Calculated properties

hexagonal InGaO3 (space group P63/mmc), Rh substituting for In, 1 in 6 by LDA → calculated energy separation between the highest filled and lowest empty states 0.342 eV
SnGe5Te6 (space group Cm, #8), neutral Te_i, simulation box of 36 atoms by r2SCAN → calculated energy separation between the highest filled and lowest empty states 0.143 eV
Mn2CoAl (space group F-43m), Ag substituting for Mn (next to 4 Al and 4 Mn), 12.5% Ag by r2SCAN+rVV10 → calculated energy separation between the highest filled and lowest empty states 0.000 eV
In6P2As3Sb (space group P-4m2, #115), neutral In_As (site 2 of 2), simulation box of 24 atoms by HSE06 (remark: doubtful: a hybrid seldom loses a moment, so this one has probably kept a false state from its start) → calculated energy separation between the highest filled and lowest empty states 0.000 eV, cell spin magnetic moment 0.000 μB, largest local spin magnetic moment μ_spin 0.000 μB
Sn3ZrS4Se4 (space group C2/m, #12), Sb_S (next to 3 Sn), substituted fraction x = 1/8 by mBEEF → calculated energy separation between the highest filled and lowest empty states 0.000 eV
Ga7CoN8 (space group Fmmm), close pair by vdW-DF3-opt2 → calculated energy separation between the highest filled and lowest empty states 0.028 eV
Sb4SSeTe4 (space group R3m, #160), As_S, substituted fraction x = 1/4 by LDA → calculated energy separation between the highest filled and lowest empty states 0.000 eV
HfGeSe (space group P4/nmm, #129), Cl_Se, substituted fraction x = 1/16 by HSE06 → calculated energy separation between the highest filled and lowest empty states 0.000 eV
TcKCl3 (space group Cc, #9), neutral Cl_i, simulation box of 40 atoms by r2SCAN50 → calculated energy separation between the highest filled and lowest empty states 5.154 eV, cell spin magnetic moment 1 μB, largest local spin magnetic moment μ_spin 1.969 μB
CsKZnSn (space group P21/m), Ge substituting for Sn, 1 in 8 by PBEsol → calculated energy separation between the highest filled and lowest empty states 0.132 eV
Mo3WS2Se6 (space group Pmm2, #25), Fe_Mo (site 2 of 3), substituted fraction x = 1/6 by HSE06 (remark: doubtful: the k-points may have missed a band edge, or a crossing of bands) → calculated energy separation between the highest filled and lowest empty states 0.099 eV
Y2ZnMnO6 (space group C2/m), V substituting for Mn, 1 in 4 by r2SCAN+rVV10 → calculated energy separation between the highest filled and lowest empty states 0.709 eV
RbKCd2As2 (space group P-3m1), neutral K-on-Rb antisite, 24-atom cell by LDA (VWN) → calculated energy separation between the highest filled and lowest empty states 0.000 eV
Bi2Si3O9 (space group P63/m, #176), Er_Bi, substituted fraction x = 1/4 by r2SCAN → calculated energy separation between the highest filled and lowest empty states 2.777 eV
YPdAs (space group P31m), neutral Y vacancy, 27-atom cell by HSE06 → calculated energy separation between the highest filled and lowest empty states 0.000 eV
MoCu2Cl6, atomically thin sheet by HSE06 → calculated energy separation between the highest filled and lowest empty states 0.772 eV, largest local spin magnetic moment μ_spin 1.604 μB
2H epsilon-GaSe, Sn_Se (site 1 of 2), substituted fraction x = 1/16 by r2SCAN+D3(BJ) → calculated energy separation between the highest filled and lowest empty states 0.000 eV
Pb8S3SeTe4 (space group R-3m, #166), neutral Va_Te (site 1 of 2), simulation box of 32 atoms by LDA → calculated energy separation between the highest filled and lowest empty states 0.044 eV
AlGa2In2As5 (space group I-4m2, #119) by LDA → calculated energy separation between the highest filled and lowest empty states 0.080 eV
HgCdSeTe (space group P3m1, #156), Cl_Se (site 1 of 3), substituted fraction x = 1/9 by HSE06 → calculated energy separation between the highest filled and lowest empty states 0.000 eV
stannite-type SnCdCu2S4, Te_Cu, substituted fraction x = 1/8 by LDA → calculated energy separation between the highest filled and lowest empty states 0.000 eV
In2CaO4 (space group Cmcm, #63), neutral Va_Ca, simulation box of 28 atoms by HSE06 → calculated energy separation between the highest filled and lowest empty states 0.132 eV, cell spin magnetic moment 2 μB, largest local spin magnetic moment μ_spin 0.558 μB
chalcopyrite SnCdAs2, Pb_Sn, substituted fraction x = 1/10 by r2SCAN → calculated energy separation between the highest filled and lowest empty states 0.000 eV
Sr4P2ClBr (space group P2/m, #10), neutral Li_i, simulation box of 32 atoms by DD-RSH-CAM → calculated energy separation between the highest filled and lowest empty states 0.000 eV
Ga7As5Sb2 (space group P1, #1), neutral Ga_As (site 3 of 5), simulation box of 28 atoms by PBEsol → calculated energy separation between the highest filled and lowest empty states 0.000 eV
Fe2MgO4 (space group P2/m, #10), Ti_Fe, substituted fraction x = 1/8 by HSE06 → calculated energy separation between the highest filled and lowest empty states 1.580 eV, cell spin magnetic moment 4 μB, largest local spin magnetic moment μ_spin 3.895 μB
AgNCO (space group P21/m, #11), P_O, substituted fraction x = 1/8 by DSH → calculated energy separation between the highest filled and lowest empty states 1.535 eV, cell spin magnetic moment 1 μB, largest local spin magnetic moment μ_spin 0.137 μB
In4Ga4As3Sb5 (space group Pmm2), Se substituting for Sb (site 2 of 5), 1 in 10 by PBEsol → calculated energy separation between the highest filled and lowest empty states 0.000 eV
In7As2Sb5 (space group P1, #1) by TM → calculated energy separation between the highest filled and lowest empty states 0.000 eV
GeS2 (space group P42/nmc, #137), Rh_Ge, substituted fraction x = 1/8 by LDA → calculated energy separation between the highest filled and lowest empty states 0.000 eV
In2YKI6 (space group R3, #146), neutral Va_I (4-fold site), simulation box of 30 atoms by DSH → calculated energy separation between the highest filled and lowest empty states 2.097 eV, cell spin magnetic moment 1 μB, largest local spin magnetic moment μ_spin 0.323 μB
WNa5NO4 (space group Cmc21, #36), C_N, substituted fraction x = 1/4 by DSH → calculated energy separation between the highest filled and lowest empty states 2.908 eV, cell spin magnetic moment 1 μB, largest local spin magnetic moment μ_spin 0.413 μB